* Pt$_{2}$Cu$_{3}$ in R$\bar{3}$m, +2.4% biaxial strain in the (0001) plane: r²SCAN density of states within about 0.2 eV of the Fermi level 0.385 states/eV per atom, energy relative to the unstrained cell 15.35 meV/atom, mean in-plane stress, positive in tension 7.291 GPa
* SrAu$_{2}$In in R$\bar{3}$m: SOGGA11 density of states within about 0.2 eV of the Fermi level 0.449 states/eV per atom, mean Fermi velocity 8.751 10⁵ m/s
* Ta4GaC2As in P-6m2, on the lattice of Ta4SnC2As: SCAN density of states within about 0.2 eV of the Fermi level 0.302 states/eV per atom
* TiPtGa in P6$_{3}$/mmc: optB88-vdW density of states within about 0.2 eV of the Fermi level 0.621 states/eV per atom
* TaFeIr$_{2}$ in I$\bar{4}$m2: GGA-PBEsol (remark: not the ground state) density of states within about 0.2 eV of the Fermi level 0.928 states/eV per atom, mean Fermi velocity 3.123 10⁵ m/s, spin polarisation near the Fermi level -16.78 %, largest spin moment on one atom 0.804 μB
* IrPtCu2Al4 in P3m1: HSE density of states within about 0.2 eV of the Fermi level 0.233 states/eV per atom
* Ru$_{2}$NiCu in R$\bar{3}$m: TM density of states within about 0.2 eV of the Fermi level 1.234 states/eV per atom, mean Fermi velocity 3.229 10⁵ m/s
* LaHf$_{3}$ in Cmmm: BEEF-vdW density of states within about 0.2 eV of the Fermi level 1.370 states/eV per atom, mean Fermi velocity 3.424 10⁵ m/s
* MgCdZn$_{2}$ in I$\bar{4}$m2: DFT-LDA density of states within about 0.2 eV of the Fermi level 0.307 states/eV per atom, mean Fermi velocity 11.88 10⁵ m/s
* Pt$_{8}$AgAu in P2/m: PBEsol+SOC density of states within about 0.2 eV of the Fermi level 1.248 states/eV per atom
* TiAl$_{2}$ in P6$_{2}$22, on the lattice of TiSi2: rSCAN density of states within about 0.2 eV of the Fermi level 1.167 states/eV per atom
* Ta2Ru3IrAl2 in P4mm: HISS density of states within about 0.2 eV of the Fermi level 0.314 states/eV per atom
* Rh$_{2}$Ru in Immm, on the lattice of Rh2Ni: vdW-DF-cx density of states within about 0.2 eV of the Fermi level 0.877 states/eV per atom, mean Fermi velocity 5.210 10⁵ m/s
* Mg$_{4}$PdAl in I422: GGA-PBEsol density of states within about 0.2 eV of the Fermi level 0.323 states/eV per atom
* Ba$_{3}$CuN$_{2}$O in P4/mmm: HSE (remark: doubtful: a missing or small moment may come from starting with too little spin, or none) density of states within about 0.2 eV of the Fermi level 0.417 states/eV per atom
* IrCo$_{7}$ in Fm$\bar{3}$m, on the lattice of IrRh7: HISS (remark: doubtful: the run may have ended in a false, metastable or unconverged electronic or spin state) density of states within about 0.2 eV of the Fermi level 0.403 states/eV per atom, spin polarisation near the Fermi level -62.59 %, largest spin moment on one atom 2.292 μB
* AlB2-type zirconium diboride in P6/mmm: BEEF-vdW density of states within about 0.2 eV of the Fermi level 0.108 states/eV per atom
* PdMn$_{8}$ in I4/mmm: r2SCAN+rVV10 (remark: doubtful: a missing or small moment may come from starting with too little spin, or none) density of states within about 0.2 eV of the Fermi level 1.167 states/eV per atom
* SrCd2Sn2 in I4/mmm: r²SCAN density of states within about 0.2 eV of the Fermi level 0.299 states/eV per atom, Drude plasma energy (mean over directions) 3.732 eV, Drude plasma energy (in the basal plane) 3.938 eV, Drude plasma energy (along c) 3.281 eV, resistivity times mean free path, ρλ (mean over directions) 26.71 10⁻¹⁶ Ω m², resistivity times mean free path, ρλ (in the basal plane) 25.67 10⁻¹⁶ Ω m²
* Zr2RuVN4 in P3m1, on the lattice of Zr2NbVN4: MS-B86bl density of states within about 0.2 eV of the Fermi level 0.552 states/eV per atom
* Hf2Al in I4/mcm: HSE density of states within about 0.2 eV of the Fermi level 0.663 states/eV per atom
* Cu5Si in R32: DFT-LDA density of states within about 0.2 eV of the Fermi level 0.274 states/eV per atom
* stannite copper manganese tin selenide in I$\bar{4}$2m, +2% biaxial strain in the (001) plane: DFT-LDA density of states within about 0.2 eV of the Fermi level 0.121 states/eV per atom, spin polarisation near the Fermi level 20.45 %, largest spin moment on one atom 4.585 μB
* YAlGa in P$\bar{6}$m2: DFT-LDA (remark: doubtful: it relaxed to a cell whose proportions differ from the given one's by over 8%) density of states within about 0.2 eV of the Fermi level 0.375 states/eV per atom, mean Fermi velocity 6.195 10⁵ m/s, shear modulus (Hill average) 62.13 GPa, Young's modulus (Hill average) 150.2 GPa, elastic constant C11 194.2 GPa, elastic constant C12 39.36 GPa
* MgCuZn$_{2}$Se$_{4}$ in I$\bar{4}$2m, on the lattice of MgAgZn2Se4: HSE density of states within about 0.2 eV of the Fermi level 0.524 states/eV per atom
* Mg$_{4}$Pt$_{2}$InAl in P$\bar{6}$m2: SG4 density of states within about 0.2 eV of the Fermi level 0.315 states/eV per atom
* Ta$_{2}$MoCB$_{2}$ in Pm: vdW-DF3-opt1 density of states within about 0.2 eV of the Fermi level 0.370 states/eV per atom
* W2IrRh in Cmmm: BLYP density of states within about 0.2 eV of the Fermi level 0.549 states/eV per atom, mean Fermi velocity 6.201 10⁵ m/s
* SrCuSn in P63/mmc: DFT-LDA density of states within about 0.2 eV of the Fermi level 0.927 states/eV per atom
* IrCuSn$_{4}$ in P4/mmm: HSEsol+SOC density of states within about 0.2 eV of the Fermi level 0.301 states/eV per atom
* CoNiAl$_{2}$ in Pmc2$_{1}$: r²SCAN density of states within about 0.2 eV of the Fermi level 0.637 states/eV per atom
* ZrTiN$_{2}$ in P$\bar{3}$m1: r²SCAN density of states within about 0.2 eV of the Fermi level 0.341 states/eV per atom